Task: estimate the r2SCAN meta-GGA result for Au1 Ta8 [I4/mmm].
Answer: average QTAIM atomic volume of Ta 17.3 Å3 and average QTAIM atomic volume of Au 22.3 Å3